Compound, Space group, System, Theory, Result
gallium titanium oxide Ga4TiO8, "C2/m, No. 12", -, r2SCAN, optical dielectric constant 4.10; frequency of the lowest-lying optic mode at the zone centre 65 1/cm; highest Γ-point phonon frequency including LO–TO splitting 802 1/cm
double perovskite La2MgPtO6, -, (111) surface, r2SCAN, γ_surf 1.51 J/m2
iron cobalt germanide FeCoGe4, "Cmmm, No. 65", -, r2SCAN, net magnetic moment μ 0.17 μ_B/atom
marokite (CaMn2O4), -, -, r2SCAN, G-modulus 78 GPa; Young modulus 193 GPa